Computed values

Compound; Symmetry; System; Functional; Result
Ag3 Ba2 Sn3 Sr1 Y3; Imm2; -; OFR2; electronic density of states near the Fermi level (within about 0.4 eV) 0.568 states/eV per atom
ordered In0.75Ga0.25S; Cm; +2% (100) biaxial strain; PBEsol+D3(BJ); computed lowest direct band-gap energy E_dir 0.368 eV